Computed values

Σ7 (321)[-111] symmetric tilt grain boundary in rock-salt MgO / r2SCAN / minimum Mg-Mg distance: 2.59 Å / d_min(Mg-O): 1.96 Å / minimum O-O distance: 2.55 Å